Calculated properties

r²SCAN predicts that an O atom (bonded to 1 In, 2 Ga and 1 Zn; 3.96 Å from the defect) at interstitial H (charge -1; as a hydroxyl; nearest metals Zn at 2.4 Å, Zn at 2.4 Å, Zn at 2.5 Å, In at 2.7 Å and Ga at 2.8 Å) in InGaZnO4 with an amorphous structure (remark: such values missed their lab check; a learned potential made the glass; metals trap two of the electrons, and in HSE06 such forms are almost never as stable as charge +1; includes a lasting rearrangement of the glass) has an electric quadrupole coupling constant C_Q of the O-17 nucleus of 2.98 MHz and an EFG tensor asymmetry of 0.47. HSE06 on r²SCAN geometries gives an O atom (bonded to 1 In, 1 Ga and 2 Zn; 3.56 Å from the defect) at an O vacancy holding two H (charge +2; as one H on metal and a hydroxyl; the missing O was bonded to 2 In and 2 Zn; nearest metals In at 2.0 Å, Zn at 2.5 Å, In at 2.8 Å, Zn at 3.1 Å and Zn at 3.5 Å) in amorphous oxide with a metal composition of In:Ga:Zn = 1:1:2 (remark: such values missed their lab check; a learned potential made the glass) an electric quadrupole coupling constant C_Q of the O-17 nucleus of -2.18 MHz. LAK on r²SCAN geometries predicts that an O atom (bonded to 4 In; 3.12 Å from the defect) at interstitial H (charge -1; as H on metal; nearest metals In at 1.8 Å, In at 2.0 Å, In at 2.5 Å, In at 3.3 Å and In at 3.7 Å) in In2O3 with an amorphous structure (remark: such values missed their lab check; a learned potential made the glass; usually not the lowest form at this charge) has an electric quadrupole coupling constant C_Q of the O-17 nucleus of 2.22 MHz. r²SCAN predicts that an O atom (bonded to 3 Ga; 3.28 Å from the defect) at interstitial H (charge +1; as a hydroxyl; nearest metals Ga at 2.5 Å, Ga at 2.7 Å, Ga at 2.8 Å, Ga at 2.8 Å and Ga at 2.8 Å) in Ga2O3 with an amorphous structure (remark: such values missed their lab check; a learned potential made the glass) has an electric quadrupole coupling constant C_Q of the O-17 nucleus of 5.39 MHz and an EFG tensor asymmetry of 0.35. r²SCAN predicts that an O atom (bonded to 4 Zn; 2.75 Å from the defect) at an O vacancy holding one H (charge -1; as H on metal; the missing O was bonded to 1 In, 1 Ga and 2 Zn; nearest metals Zn at 1.6 Å, In at 2.0 Å, In at 2.2 Å, Zn at 2.3 Å and Ga at 3.0 Å) in amorphous oxide with a metal composition of In:Ga:Zn = 4:2:3 (remark: such values missed their lab check; a learned potential made the glass; it may ionize in a larger cell; metals trap two of the electrons, and in HSE06 such forms are almost never as stable as charge +1) has an electric quadrupole coupling constant C_Q of the O-17 nucleus of 0.47 MHz and an EFG tensor asymmetry of 0.27. r²SCAN gives an O atom (bonded to 1 Ga and 3 Zn; 3.32 Å from the defect) at an O vacancy (charge +2; the missing O was bonded to 1 In, 1 Ga and 2 Zn; nearest metals In at 2.4 Å, Zn at 2.5 Å, Zn at 2.8 Å, Ga at 3.0 Å and Ga at 3.3 Å) in amorphous oxide with a metal composition of In:Ga:Zn = 1:3:2 (remark: such values missed their lab check; a learned potential made the glass; the sign means little, as η is near 1) an electric quadrupole coupling constant C_Q of the O-17 nucleus of 4.04 MHz and an EFG tensor asymmetry of 0.96. r²SCAN with semicore states predicts that an O atom (bonded to 1 Ga and 3 Zn at 1.87 to 2.01 Å) in amorphous Ga-Zn oxide (Ga:Zn = 1:2) (defect-free, quenched sample 2) (remark: such values missed their lab check; a learned potential made the glass) has an electric quadrupole coupling constant C_Q of the O-17 nucleus of 1.32 MHz. r²SCAN predicts that an O atom (bonded to 4 Zn; 3.07 Å from the defect) at an O vacancy holding two H (charge 0; as two H on metals; the missing O was bonded to 1 In and 3 Zn; nearest metals Zn at 2.0 Å, Zn at 2.1 Å, In at 2.4 Å, Zn at 2.6 Å and Zn at 2.6 Å) in amorphous In-Zn oxide (In:Zn = 1:5) (remark: such values missed their lab check; a learned potential made the glass) has an electric quadrupole coupling constant C_Q of the O-17 nucleus of 3.45 MHz and an EFG tensor asymmetry of 0.47.